Simulation summary

The (111) surface of Mg3Sn in Pm-3m (5.1 Å film) was studied in PET-OMAD-S (machine-learned potential), where its surface formation energy equals 0.57 J/m2.